Computed values

HSE predicts that SrCaCdBiAs (Cmc21) has a theoretical band gap of 0.76 eV.